Relaxed structures from a DFT study of a free-standing (001) film of 6 cation layers cut from monoclinic (P21/c) ZrO2; 2×1 cell, bare, doped with 1 Ge for Zr per 54 Å² cell

They can include metastable forms, forms that only their symmetry keeps from distorting, and reference structures, such as a clean host or a free molecule. Many lattices were held, and may come from another functional. Learned potentials proposed many of the starting structures, and made any amorphous part.

A film (1 Ge, 48 O and 23 Zr atoms), relaxed in r2SCAN+rVV10:
72
Lattice="10.2594 0 0 0 5.2336 0 0 0 29.4" pbc="T T F"
O 9.28 1.522 7.021
O 4.058 4.393 7.077
O 6.924 4.372 7.057
O 1.091 4.13 7.228
Zr 8.092 0.377 8.044
Zr 5.54 3.42 8.03
Zr 0.139 2.717 8.165
Zr 2.598 4.897 8.293
O 1.692 1.525 8.65
O 6.742 1.787 8.622
O 9.03 4.024 9.174
O 3.948 3.653 9.479
O 3.913 0.981 9.603
O 9.175 1.38 9.695
O 6.409 4.138 9.791
O 1.297 3.87 9.885
Zr 2.67 2.335 10.521
Zr 7.652 2.534 10.51
Zr 4.862 5.026 10.94
Zr 10.043 5.038 10.866
O 1.305 1.08 11.377
O 6.41 1.2 11.375
O 8.473 3.955 11.843
O 3.331 3.898 11.965
O 3.743 1.321 12.211
O 8.848 1.357 12.222
O 5.811 4.136 12.641
O 0.605 4.185 12.643
Zr 2.187 0.218 13.168
Zr 7.331 0.268 13.156
Zr 9.583 2.85 13.533
Zr 4.454 2.858 13.563
O 0.928 1.611 13.985
O 6.022 1.559 14.05
O 2.908 3.964 14.548
O 8.027 3.964 14.523
O 3.319 1.299 14.819
O 8.434 1.299 14.824
O 0.17 3.69 15.318
O 5.315 3.711 15.341
Zr 1.766 2.43 15.781
Zr 6.899 2.423 15.808
Zr 9.13 5.007 16.199
Zr 4.042 5.052 16.216
O 0.438 1.083 16.615
O 5.57 1.155 16.759
O 2.487 3.958 17.133
O 7.585 3.914 17.2
O 8.021 1.332 17.415
O 2.866 1.396 17.413
O 10.068 4.089 17.963
O 4.915 4.189 18.041
Zr 1.325 0.262 18.361
Zr 6.426 0.337 18.505
Zr 8.735 2.788 18.799
Zr 3.513 2.915 18.861
O 10.005 1.206 19.371
O 4.751 1.301 19.574
O 2.266 4.294 19.706
O 7.212 1.767 19.844
O 7.602 4.364 19.807
O 2.153 1.619 19.947
O 4.455 3.701 20.759
O 9.721 3.34 20.916
Zr 3.442 0.286 21.09
Zr 0.434 1.562 21.264
Zr 5.895 2.416 21.269
Ge 8.373 4.381 21.451
O 9.079 0.612 22.007
O 4.921 1.056 22.223
O 1.868 0.623 22.268
O 7.203 3.515 22.379

A film (1 Ge, 48 O and 23 Zr atoms), relaxed in r2SCAN+rVV10:
72
Lattice="10.2594 0 0 0 5.2336 0 0 0 29.3" pbc="T T F"
O 9.23 1.454 7.009
O 6.883 4.316 7.012
O 4.017 4.371 7.048
O 1.063 4.041 7.199
Zr 8.029 0.317 8.027
Zr 5.492 3.373 7.982
Zr 0.083 2.654 8.148
Zr 2.548 4.834 8.271
O 6.679 1.737 8.592
O 1.614 1.443 8.658
O 8.988 3.976 9.137
O 3.897 3.58 9.44
O 3.845 0.916 9.594
O 9.106 1.326 9.69
O 6.364 4.101 9.734
O 1.25 3.814 9.867
Zr 2.613 2.274 10.511
Zr 7.582 2.484 10.485
Zr 9.998 4.981 10.841
Zr 4.813 4.958 10.905
O 6.357 1.136 11.345
O 1.239 1.042 11.396
O 8.451 3.883 11.792
O 3.298 3.824 11.93
O 3.691 1.241 12.213
O 8.799 1.278 12.232
O 5.796 4.037 12.566
O 0.579 4.104 12.621
Zr 7.282 0.188 13.134
Zr 2.132 0.156 13.17
Zr 4.431 2.792 13.523
Zr 9.562 2.772 13.508
O 0.864 1.494 14.046
O 5.985 1.476 14.024
O 8.026 3.905 14.445
O 2.899 3.913 14.5
O 8.397 1.242 14.857
O 3.28 1.283 14.86
O 0.147 3.611 15.315
O 5.333 3.679 15.253
Zr 1.742 2.388 15.822
Zr 6.874 2.355 15.808
Zr 4.057 4.993 16.146
Zr 9.115 4.946 16.156
O 0.42 0.993 16.719
O 5.552 1.109 16.717
O 2.482 3.951 17.043
O 7.746 3.758 17.088
O 7.984 1.215 17.529
O 2.655 1.403 17.579
O 4.946 4.146 17.871
O 10.16 4.107 17.991
Ge 1.215 0.217 18.23
Zr 6.35 0.271 18.532
Zr 8.86 2.728 18.803
Zr 3.459 3.051 18.819
O 0.121 1.203 19.398
O 4.941 1.511 19.402
O 2.314 4.73 19.447
O 7.333 3.913 19.585
O 7.481 1.27 20.169
O 2.528 2.177 20.39
O 4.616 3.981 20.51
O 9.684 3.408 20.688
Zr 3.563 0.469 21.062
Zr 6.032 2.629 21.086
Zr 0.699 1.788 21.317
Zr 8.365 4.861 21.286
O 4.991 1.363 22.123
O 1.948 0.454 22.163
O 9.468 0.906 22.253
O 7.105 3.803 22.291

A film (1 Ge, 48 O and 23 Zr atoms), relaxed in r2SCAN+rVV10:
72
Lattice="10.2594 0 0 0 5.2336 0 0 0 29.3" pbc="T T F"
O 9.211 1.512 7.009
O 6.859 4.376 7.017
O 3.992 4.414 7.052
O 1.04 4.104 7.202
Zr 8.011 0.375 8.028
Zr 5.472 3.43 7.991
Zr 0.064 2.713 8.147
Zr 2.528 4.892 8.274
O 6.661 1.795 8.594
O 1.597 1.504 8.659
O 8.968 4.032 9.137
O 3.879 3.644 9.453
O 3.832 0.977 9.583
O 9.09 1.383 9.691
O 6.346 4.16 9.742
O 1.231 3.872 9.868
Zr 2.595 2.329 10.506
Zr 7.567 2.544 10.484
Zr 9.976 5.037 10.845
Zr 4.797 5.026 10.91
O 1.222 1.097 11.397
O 6.339 1.204 11.353
O 8.43 3.938 11.789
O 3.271 3.893 11.945
O 3.675 1.309 12.191
O 8.781 1.33 12.238
O 5.763 4.122 12.585
O 0.557 4.16 12.625
Zr 2.126 0.207 13.159
Zr 7.253 0.265 13.152
Zr 9.541 2.826 13.503
Zr 4.397 2.855 13.532
O 0.845 1.544 14.042
O 5.972 1.577 14.037
O 8.023 3.965 14.425
O 2.845 3.957 14.541
O 3.274 1.309 14.8
O 8.356 1.316 14.87
O 0.123 3.656 15.328
O 5.271 3.74 15.255
Zr 1.724 2.401 15.804
Zr 6.824 2.487 15.82
Zr 9.122 5.026 16.123
Zr 3.999 5.06 16.193
O 0.409 1.04 16.707
O 5.598 1.126 16.749
O 7.489 4.158 16.968
O 2.447 3.936 17.138
O 2.846 1.335 17.39
O 8.021 1.54 17.545
O 4.931 4.109 17.897
O 9.954 3.966 18.019
Zr 1.33 0.22 18.441
Zr 6.459 0.13 18.451
Ge 8.941 2.633 18.657
Zr 3.575 2.877 18.843
O 4.875 1.306 19.447
O 9.987 1.394 19.439
O 7.676 3.484 19.59
O 2.355 4.262 19.708
O 2.219 1.561 19.864
O 7.277 0.77 20.22
O 4.652 3.696 20.596
Zr 3.59 0.3 21.06
Zr 6.125 2.346 21.123
O 10.202 3.695 21.171
Zr 0.632 1.84 21.393
Zr 8.473 4.673 21.362
O 5.056 1.098 22.135
O 9.35 0.999 22.215
O 2.15 0.854 22.282
O 7.213 3.53 22.291

A film (1 Ge, 48 O and 23 Zr atoms), relaxed in r2SCAN+rVV10:
72
Lattice="10.2594 0 0 0 5.2336 0 0 0 29.3" pbc="T T F"
O 9.209 1.555 7.017
O 6.865 4.431 7.011
O 4 4.476 7.046
O 1.054 4.133 7.19
Zr 8.005 0.426 8.039
Zr 5.475 3.487 7.982
Zr 0.066 2.761 8.146
Zr 2.53 4.936 8.27
O 6.658 1.853 8.597
O 1.585 1.538 8.668
O 8.976 4.084 9.13
O 3.884 3.683 9.443
O 3.827 1.018 9.585
O 9.08 1.433 9.71
O 6.352 4.227 9.732
O 1.236 3.918 9.854
Zr 2.592 2.374 10.502
Zr 7.559 2.602 10.486
Zr 9.986 5.08 10.842
Zr 4.798 5.07 10.909
O 1.227 1.141 11.409
O 6.328 1.272 11.36
O 8.436 3.992 11.776
O 3.276 3.928 11.929
O 3.677 1.342 12.191
O 8.793 1.381 12.281
O 0.588 4.167 12.588
O 5.771 4.159 12.585
Zr 7.271 0.313 13.15
Zr 2.123 0.242 13.162
Zr 4.41 2.876 13.509
Zr 9.551 2.903 13.528
O 0.798 1.533 14.067
O 5.929 1.558 14.069
O 8.125 4.141 14.391
O 2.971 4.023 14.53
O 3.249 1.351 14.782
O 8.197 1.436 14.986
O 5.4 3.635 15.298
O 0.218 3.748 15.271
Ge 6.687 2.339 15.695
Zr 1.677 2.378 15.812
Zr 4.059 5.068 16.131
Zr 9.03 4.92 16.185
O 5.717 1.144 16.683
O 0.328 1.127 16.764
O 7.66 3.379 16.881
O 2.481 3.915 17.096
O 2.881 1.303 17.351
O 8.091 0.83 17.713
O 10.044 3.94 17.899
O 4.892 4.19 17.851
Zr 1.325 0.143 18.373
Zr 6.368 0.17 18.552
Zr 8.835 2.529 18.718
Zr 3.548 2.912 18.773
O 4.907 1.411 19.436
O 7.357 3.784 19.497
O 10.055 0.913 19.617
O 2.327 4.24 19.715
O 2.257 1.59 19.826
O 7.411 1.173 20.21
O 4.655 3.843 20.531
O 9.762 3.335 20.608
Zr 3.62 0.372 21.012
Zr 6.103 2.554 21.136
Zr 8.487 4.826 21.165
Zr 0.671 1.751 21.308
O 5.032 1.25 22.103
O 2.15 0.768 22.241
O 7.246 3.754 22.217
O 9.561 0.785 22.289

A film (1 Ge, 48 O and 23 Zr atoms), relaxed in r2SCAN+rVV10:
72
Lattice="10.2594 0 0 0 5.2336 0 0 0 29.4" pbc="T T F"
O 6.32 4.248 6.993
O 8.618 1.314 7.222
O 3.436 4.471 7.176
O 0.677 3.546 7.366
Zr 4.892 3.34 7.93
Zr 7.34 0.206 8.197
Zr 9.697 2.459 8.414
Zr 1.925 4.633 8.442
O 5.985 1.694 8.706
O 8.498 3.99 9.146
O 0.68 0.988 9.212
O 3.298 3.372 9.483
O 5.782 4.139 9.617
O 3.157 0.745 9.731
O 8.352 1.287 9.92
O 0.71 3.629 10.058
Zr 6.781 2.448 10.594
Zr 2.039 2.123 10.742
Zr 4.231 4.807 10.948
Zr 9.549 5.014 10.905
O 5.803 0.872 11.436
O 8.134 3.637 11.713
O 0.522 1.278 11.895
O 2.958 3.534 12.031
O 5.551 3.507 12.208
O 3.134 0.969 12.343
O 8.28 0.945 12.496
O 0.211 4.119 12.678
Zr 6.805 4.933 13.131
Zr 9.322 2.499 13.349
Zr 4.12 2.518 13.53
Zr 1.574 0.123 13.571
O 5.491 0.935 14.075
O 7.971 3.72 14.349
O 0.719 1.844 14.422
O 2.873 3.923 14.542
O 5.462 3.621 14.892
O 3.095 1.346 14.986
O 8.489 1.396 15.144
O 0.445 4.494 15.308
Zr 4.538 0.01 15.796
Ge 9.488 0.287 16.11
Zr 1.759 2.845 16.054
Zr 7.101 2.827 16.103
O 5.868 1.215 16.708
O 8.301 4.483 16.926
O 0.341 1.305 17.111
O 3.132 4.317 17.076
O 2.968 1.784 17.448
O 5.758 3.96 17.49
O 8.064 1.849 17.738
O 0.758 3.76 17.902
Zr 1.917 0.286 18.427
Zr 6.908 0.263 18.487
Zr 4.148 3.087 18.64
Zr 9.617 2.632 18.851
O 5.487 1.602 19.341
O 8.159 3.995 19.474
O 3.052 4.443 19.679
O 0.422 0.949 19.764
O 2.931 1.81 19.95
O 8.031 1.277 20.245
O 5.538 4.246 20.157
O 0.185 3.429 20.726
Zr 4.287 0.575 20.966
Zr 6.763 2.774 20.963
Zr 9.133 4.97 21.208
Zr 1.342 1.816 21.461
O 5.549 1.676 22.02
O 7.81 3.918 22.177
O 2.794 0.71 22.255
O 10.184 0.903 22.407
